{"compound": "CrGa12", "space_group": "Im-3", "method": "DFT-PBEsol", "bulk modulus B_0 [GPa]": 78}
{"compound": "Au2GaMg", "space_group": "Fm-3m, cubic", "method": "DFT-PBEsol", "bulk modulus B_0 [GPa]": 105}